Simulation summary

We ran r²SCAN on wurtzite GaN with 33.3% Gd on the cation sublattice ((0001) epitaxial film, biaxial strain of +3%, alloy modelled by one Ga32Gd16N48 SQS, spatially uniform P reversal passing through hexagonal BN-like layers) and found that its spontaneous polarization (half the charge switched along c) is 93.3 μC/cm².